Computed values

| Formula | System | Functional | Remark | Result |
|---|---|---|---|---|
| 2×1 reconstruction of the clean Si(001) surface | reaction BH3(g) → BH2* + H* (dissociative adsorption) at neighbouring atoms of two dimers in one row (bare Si and bare Si), in-plane supercell area 2.36 nm² | HSE06-D3(BJ)//r²SCAN+rVV10 | not checked against measurements; the path was followed in a higher electronic state | reaction energy ΔE, separated reactants → product -1.96 eV |
| a-SiO2 with F at an areal density of 4.1 × 10¹⁴ cm⁻² | etch step (*O)SiF3 + ClF3(g) → *OClF2 + SiF4(g) (ClF3 breaking the last Si-O back bond; once the site has reacted with 1 HF), Si site with initial Si-F bond lengths of 1.56, 1.57 and 1.57 Å and Si-O of 1.61 Å, cleavage of the 1.61 Å bond, 1.45 nm² surface cell | HSE06-D3(BJ)//r²SCAN+rVV10 with a ωB97M-V cluster correction | not checked against measurements; one patch of a glass that a learned potential made; one site of one small amorphous model; other bonds change too; the surface is metastable, as it has a lower form | ΔE (separated reactants → separated products) 0.11 eV; final-state energy relative to the separated reactants (products still adsorbed) -0.26 eV |
| reaction Al(CH3CH(CH2)CH3)(MeCp)* → Al(MeCp)* + CH3CH(CH2)CH3* on Al/Sc-terminated Al3Sc(111) | - | rev-vdW-DF2 | this method puts whole depositions too far uphill | reaction energy at infinite separation of the adsorbed species -0.14 eV |
| elementary step Ta((CH3)3CNH2)(NH2)* → Ta(NH2)* + (CH3)3CNH2* over ε-TaN(10-11) with N termination | - | optB88-vdW//rev-vdW-DF2 | this method puts whole depositions too far uphill | reaction energy at infinite separation of the adsorbed species -0.27 eV |
| reaction Ti(CH3)Cl3* + H* → TiCl3* + CH4* on the N/Ti-terminated TiN(100) surface | - | optB88-vdW//rev-vdW-DF2 | this method puts whole depositions too far uphill | reaction energy at infinite separation of the adsorbed species 0.02 eV |
| reaction CHC* + O* → C2* + OH* on the Ru(0001) surface | - | RPBE//rev-vdW-DF2 | not checked against measurements | reaction energy at infinite separation of the adsorbed species 1.22 eV |
| H abstraction from Ir(acac)3* by the Ir(211) surface to form Ir(CH3C(O)CC(CH3)O)(acac)2* and H* | acac: acetylacetonate | rev-vdW-DF2 | this method puts whole depositions too far uphill | reaction energy at infinite separation of the adsorbed species -1.62 eV |
| amorphous HfO2 with 6.7 OH per nm² | reaction O-[C4H12NSi]* + Hf(MeCp)2Me(OMe) → O-Hf(MeCp)2(OMe)* + [C4H12NSi]Me (Hf(MeCp)2Me(OMe) = methoxo(methyl)bis(methylcyclopentadienyl)hafnium) at a full inhibitor layer of bis(dimethylamino)dimethylsilane (bound by SiMe2(NMe2)2 + H* → SiC4H12N* + C2H7N; 1.7 per nm²), less one molecule per cell,, 1.19 nm² cell | r²SCAN+rVV10 | not checked against measurements; one patch of a glass that a learned potential made; other bonds change too | ΔE_r for forming the adsorbed products from the non-interacting reactants -1.36 eV; ΔE_rxn (separated reactants → separated products) -0.31 eV |
| otherwise H-covered GaN(0001)-2×2 with N adatoms | reaction SiH3* + H* → SiH4(g) (recombinative desorption) at an adatom and the nearest rest atom (N-SiH3 and Ga-H), 1.05 nm² cell | rev-vdW-DF2//r²SCAN+rVV10 | not checked against measurements | E_rxn to fully separated products 3.27 eV; energy change of reaction up to the adsorbed products 2.81 eV; energy required to desorb the gaseous product 0.46 eV |
| amorphous Si3N4 with 4.3 NH2 and 4.3 NH per nm² | reaction N-H* + Ru(EtCp)(dmpd) → N-Ru(dmpd)* + EtCpH (Ru(EtCp)(dmpd) = (2,4-dimethylpentadienyl)(ethylcyclopentadienyl)ruthenium), 1.16 nm² cell | r²SCAN+rVV10 | not checked against measurements; its edge-sharing tetrahedra may be unusually reactive; one patch of a glass that a learned potential made; the slab has a lower form | ΔE_r for forming the adsorbed products from the non-interacting reactants 0.61 eV; ΔE_rxn (separated reactants → separated products) 1.54 eV; energy of desorption of the volatile product 0.92 eV |
| reaction Ti(N(CH3)2)3(Cp)* → Ti(N(CH3)2)3* + (Cp)* on Al-terminated γ-TiAl(110) | - | RPBE//rev-vdW-DF2 | this method puts whole depositions too far uphill | reaction energy at infinite separation of the adsorbed species -0.76 eV |
| the reaction SiH4* → SiH3* + H* on Ru/Si-terminated CsCl-type RuSi(110) | - | optB88-vdW//rev-vdW-DF2 | not checked against measurements | reaction energy at infinite separation of the adsorbed species -0.03 eV |